At the HSE level, tetragonal CdPb4S3Se2 [I4/mmm, #139] shows an onset of strong absorption (10 per μm) of 1.984 eV, a reflectance at 589 nm of 40.40 %, a refractive index at 589 nm of 4.404, an extinction coefficient at 589 nm of 0.596, a refractive index at 193 nm of 1.048 and an extinction coefficient at 193 nm of 1.748.